DFT results

MoNi14Ga (space group P4/mmm), neutral V(Ni) (site 2 of 5), supercell size: 32 atoms by r²SCAN -> average outward movement of the atoms coordinating the defect site -0.023 Å, largest displacement magnitude among host-lattice atoms 0.045 Å
Hf4TaC5 (space group R-3m) by PBEsol -> DOS within ~0.4 eV of EF 0.201 states/eV per atom
Pb5CdS3Se3 (space group Pmm2) by HSE06 -> computed max. energy gap near EF 0.677 eV, computed highest occupied to lowest unoccupied eigenvalue gap 0.677 eV
CuI2O6 (space group P21/m), neutral Cu vacancy, 36-atom cell by HSE06+D3(BJ) -> computed highest occupied to lowest unoccupied eigenvalue gap 1.521 eV, net spin magnetisation per cell 1 Bohr magnetons, largest local magnetic moment (spin contribution) 0.787 Bohr magnetons
TiNb(110) (space group I4/mmm), film 14.7 angstroms in thickness by vdW-DF2 (remark: doubtful: it includes the strain energy of another functional's geometry) -> E_surf 1.7 J/m²
Ag3AsS4 (space group Pmn21) by RS-DDH -> computed highest occupied to lowest unoccupied eigenvalue gap 1.488 eV
Ba2YFe3O8 (space group P4/mmm) by HSE06 (remark: not the ground state) -> DOS within ~0.4 eV of EF 0.011 states/eV per atom, largest local magnetic moment (spin contribution) 4.154 Bohr magnetons [measured: ordered moment 3.8 μB (for Fe, 10 K, neutron diffraction)]
Mo3Rh5 (space group Amm2), Ta(Mo) (site 3 of 3), 1 of 12 replaced by r²SCAN -> lattice constant a 4.385 Å, cell length b 5.460 Å, length of lattice vector c 9.563 Å, avg. dopant–NN distance (12 neighbors) 2.744 Å, change in average atomic volume 0.476 %
Y5NiAu4(101) (space group P4/mmm), film 3.4 angstroms in thickness by PBEsol -> DOS within ~0.2 eV of EF 1.366 states/eV per atom
Ru2CuAl3 (space group P4/nmm), (100) surface, 10.6 Å film by HSE06 -> computed band gap Eg 0.0 eV
PtB, (11-20)-cut slab, t ≈ 9 Å, outermost Pt atoms replaced with Pd by r²SCAN (remark: doubtful) -> DOS within ~0.2 eV of EF 0.285 states/eV per atom
WRu2Ga(110) (space group P4/mmm), film 8.4 angstroms in thickness by HSE06 -> computed band gap Eg 0.0 eV